rVV10 gives WHfTe4 in Cm (on the lattice of WVTe4) a DOS within ~0.2 eV of E<sub>F</sub> of 0.623 states/eV per atom.
DFT-r2SCAN predicts that Cu<sub>4</sub>Fe<sub>3</sub> in No. 146 ((10-10) plane strained biaxially by +3%) has a DOS within ~0.2 eV of E<sub>F</sub> of 0.632 states/eV per atom, a spin polarization near E<sub>F</sub> of -54.67 % and a maximum atom-resolved spin moment of 2.911 μB.
DFT-r2SCAN predicts that GaBaSiF in No. 129 has a DOS within ~0.2 eV of E<sub>F</sub> of 0.128 states/eV per atom.
DFT-r2SCAN gives Ti2CoCu in I4/mmm a DOS within ~0.2 eV of E<sub>F</sub> of 0.785 states/eV per atom, a spin polarization near E<sub>F</sub> of 1.69 % and a maximum atom-resolved spin moment of 0.763 μB.
SCAN predicts that ZrFe2Sn in Fm-3m (on the lattice of ZrRu2Sn) has a DOS within ~0.2 eV of E<sub>F</sub> of 1.327 states/eV per atom, a Fermi velocity averaged over the Fermi surface of 1.607 10⁵ m/s, a spin polarization near E<sub>F</sub> of -82.68 % and a maximum atom-resolved spin moment of 2.628 μB.
DFT-PBEsol predicts that Ag<sub>2</sub>Cu<sub>7</sub> in No. 162 (strained +3% in shear between [0001] and [1-100]) (remark: doubtful) has a DOS within ~0.2 eV of E<sub>F</sub> of 0.269 states/eV per atom.
BEEF-vdW predicts that SnAgAu<sub>2</sub> in No. 160 (at the lattice parameters of Au<sub>2</sub>CuSn) has a DOS within ~0.2 eV of E<sub>F</sub> of 0.311 states/eV per atom and a Fermi velocity averaged over the Fermi surface of 10.23 10⁵ m/s.
r²SCAN+rVV10 gives Ru<sub>2</sub>PtCoSi<sub>5</sub> in No. 156 a DOS within ~0.2 eV of E<sub>F</sub> of 0.412 states/eV per atom.
DFT-r2SCAN gives ScLa<sub>2</sub>O<sub>2</sub> in No. 139 a DOS within ~0.2 eV of E<sub>F</sub> of 1.417 states/eV per atom.
DFT-PBEsol gives Pd<sub>3</sub>Pt<sub>2</sub>Fe<sub>3</sub> in No. 115 ((001) plane strained biaxially by +4.5%) a DOS within ~0.2 eV of E<sub>F</sub> of 0.936 states/eV per atom, a spin polarization near E<sub>F</sub> of -42.86 %, a maximum atom-resolved spin moment of 3.017 μB, an elastic strain energy of 33.40 meV/atom and an average in-plane normal stress (+ tensile, − compressive) of 7.418 GPa.
DFT-r2SCAN gives Ga<sub>3</sub>CoZr<sub>4</sub> in No. 25 a DOS within ~0.2 eV of E<sub>F</sub> of 0.651 states/eV per atom.
r²SCAN+SOC gives Ti2NiPt in Pmm2 (at 2 GPa) a DOS within ~0.2 eV of E<sub>F</sub> of 0.957 states/eV per atom and a Fermi velocity averaged over the Fermi surface of 2.864 10⁵ m/s.
optPBE-vdW predicts that AlNi<sub>4</sub>Zr<sub>5</sub> in No. 83 has a DOS within ~0.2 eV of E<sub>F</sub> of 0.713 states/eV per atom.
optB88-vdW predicts that SnZn<sub>3</sub>O in No. 221 has a DOS within ~0.2 eV of E<sub>F</sub> of 0.413 states/eV per atom.
HISS predicts that Cu<sub>3</sub>Se<sub>2</sub> in No. 155 (under an applied pressure of 4 GPa) has a DOS within ~0.2 eV of E<sub>F</sub> of 0.434 states/eV per atom.
DFT-PBEsol gives Al<sub>4</sub>Ag<sub>5</sub> in No. 71 ((010) plane strained biaxially by -2.4%) a DOS within ~0.2 eV of E<sub>F</sub> of 0.322 states/eV per atom, an elastic strain energy of 0.859 meV/atom and an average in-plane normal stress (+ tensile, − compressive) of -0.524 GPa.
r²SCAN+rVV10 gives Cu<sub>2</sub>Ru in No. 63 a DOS within ~0.2 eV of E<sub>F</sub> of 0.929 states/eV per atom.
HISS gives Pt<sub>4</sub>MgCa<sub>2</sub>Ge<sub>3</sub> in No. 115 ((110) plane strained biaxially by -2%) a DOS within ~0.2 eV of E<sub>F</sub> of 0.357 states/eV per atom.
DFT (LDA) gives IrMn<sub>4</sub>Ta<sub>5</sub> in No. 123 a DOS within ~0.2 eV of E<sub>F</sub> of 0.699 states/eV per atom.
DFT-HSE06 predicts that Cr<sub>4</sub>W<sub>4</sub>Ta in No. 139 ((001) plane strained biaxially by -2%) has a DOS within ~0.2 eV of E<sub>F</sub> of 0.361 states/eV per atom.
DFT-r2SCAN predicts that NbIrSi in Imma has a DOS within ~0.2 eV of E<sub>F</sub> of 0.471 states/eV per atom.
TM predicts that Ti<sub>2</sub>HfTe<sub>6</sub> in No. 162 ((0001) plane strained biaxially by -1.2%) (remark: doubtful: the average over energy may be far from the value at the Fermi level itself, and can even change the other way) has a DOS within ~0.2 eV of E<sub>F</sub> of 0.443 states/eV per atom.
GAM gives NiIrZr<sub>2</sub> in No. 38 (remark: doubtful: it relaxed to a cell whose proportions differ from the given one's by over 8%) a DOS within ~0.2 eV of E<sub>F</sub> of 0.889 states/eV per atom and a Fermi velocity averaged over the Fermi surface of 2.532 10⁵ m/s.
SCAN predicts that L12 NbRu3 in Pm-3m (-1.2% uniaxial strain along [110]) has a DOS within ~0.2 eV of E<sub>F</sub> of 1.073 states/eV per atom and a Fermi velocity averaged over the Fermi surface of 4.874 10⁵ m/s.